Within r2SCAN meta-GGA, Ag1 La4 Sc1 [P4/mmm, tetragonal] is found to have a formation enthalpy of -0.06 eV atom⁻¹.